* Ac₂RuPtGe₂ (Imm2, #44), (112) surface: r²SCAN surface energy γ 1.0 J/m^2
* Zr₂Ir₆Pt₇Al₅ (P4/mmm, #123), (100) surface: r²SCAN surface energy γ 2.4 J/m^2
* ZrVP (Pnma), (101) surface: r²SCAN+rVV10 surface energy γ 2.5 J/m^2
* AcSBr (P6₃mc, #186), (10-12) surface: r²SCAN+rVV10 (remark: perhaps lowered by a distortion) surface energy γ 0.5 J/m^2